Within r2SCAN, RuAl [Pm-3m] (in biaxial tension in (100), equal strains in the plane, free along its normal) (remark: run without spin, though a magnetic state lies lower at the highest stress; past the first instability in r2SCAN) is found to have a d(Ru–Ru) of the most stretched bond at a biaxial strain of 12% of 3.339 Å, a d(Ru–Ru) of the most stretched bond at a biaxial strain of 14% of 3.398 Å, a d(Ru–Ru) of the most stretched bond at a biaxial strain of 16% of 3.458 Å and a d(Ru–Ru) of the most stretched bond at a biaxial strain of 18% of 3.518 Å.